Simulation summary

1. yttrium boride YB (space group P2₁/m): HSE06 hybrid DFT density of states N(E) averaged over approximately EF ± 0.4 eV 0.505 states/eV per atom
2. barium indium oxide BaIn₂O₂ (space group I4₁/amd), cell parameters taken from BaAu₂O₂: r2SCAN meta-GGA lowest optical phonon frequency at Γ (imaginary shown as negative) -331.4 cm^-1
3. Ru₂CuAl₃ intermetallic (space group P4/mmm): DFT (PBEsol) density of states N(E) averaged over approximately EF ± 0.2 eV 0.353 states/eV per atom, Voigt–Reuss–Hill shear modulus 107.2 GPa, Young's modulus (Voigt–Reuss–Hill average) 269.1 GPa, C11 312.4 GPa, C12 121.5 GPa, C13 114.8 GPa
4. molybdenum gallium germanide Mo₆GaGe (space group Pm-3): HSE06 hybrid DFT (remark: doubtful: it includes the strain energy of another functional's geometry) formation enthalpy -0.18 eV/atom
5. HfAs2O6F2 (space group P-3m1), on the lattice of HfP2O6F2: HSE06+D3 (remark: doubtful: two programs disagree under rVV10) calculated bandgap 6.22 eV
6. CaSnP2O8 (space group C2/m): revTPSS calculated bandgap 3.92 eV
7. ordered LuCl₁.₅I₁.₅ (space group P-6): SG4 (remark: doubtful: it includes the strain energy of another functional's geometry) formation enthalpy -1.74 eV/atom
8. Ba₂YSbO₆ (space group R-3): WC effective mass of electrons 0.41 mₑ
9. copper silicide Cu₂Si (space group Immm): DFT (PBEsol) average volume per atom 11.9 Å³/atom
10. cesium potassium molybdenum chloride Cs₂KMoCl₆ (space group Fm-3m): HSE06 hybrid DFT calculated bandgap 3.63 eV
11. Hf₅C₂Ge₂Sn (space group R3m): optB88-vdW formation enthalpy -0.16 eV/atom
12. Ga₅PN₃Sb (space group Imm2): r2SCAN meta-GGA density of states N(E) averaged over approximately EF ± 0.2 eV 0.157 states/eV per atom
13. sodium calcium hafnium telluride Na₂CaHfTe₄ (space group P2/m), -2.4% (001) biaxial strain, out-of-plane dimension fixed: optB88-vdW (remark: doubtful: the gap is so narrow that the bands may be crossed or inverted) calculated smallest valence-to-conduction band gap at the same k-point 0.092 eV
14. ZrWIr₆ intermetallic (space group P-6m2): PET-OMat-S (machine-learned potential) formation enthalpy -0.57 eV/atom
15. rubidium magnesium indium fluoride RbMgInF₄ (space group I4mm): DFT (PBEsol) (remark: without LO-TO splitting) highest-frequency Γ mode without LO–TO splitting 452 cm^-1
16. half-Heusler HfPtGe, +1.2% uniaxial strain parallel to [001]: optB88-vdW average volume per atom 19.8 Å³/atom